DFT results

Calculations on Cu$_{2}$SrGe$_{2}$ (space group #139) with r2SCAN yield an e-ph resistivity at room temperature (I ∥ ab) of 13.81 uOhm cm, a 300 K lattice-scattering resistivity along c of 8.001 uOhm cm, a λ$_{e}$-ph of 0.327 and an average distance an electron travels between collisions at room temperature of 12.03 nm.